With HISS, we obtain for Ga on Si's site next to interstitial C in diamond cubic Si [Fd-3m] (net spin 1 μB at charge 0 and 0 μB at charge -1, in a metastable form at charge -1) (remark: such values missed their lab check) a Franck–Condon relaxation energy in charge state 0 after a vertical transition from charge state -1 of 0.11 eV, a S (q = 0, from the q = -1 geometry) of 2.9, a 1D effective phonon energy ħΩ, charge 0, 0/-1 CCD of 36 meV, a Franck–Condon relaxation energy in charge state -1 after a vertical transition from charge state 0 of 0.11 eV, a S (q = -1, from the q = 0 geometry) of 2.8 and a 1D effective phonon energy ħΩ, charge -1, 0/-1 CCD of 38 meV.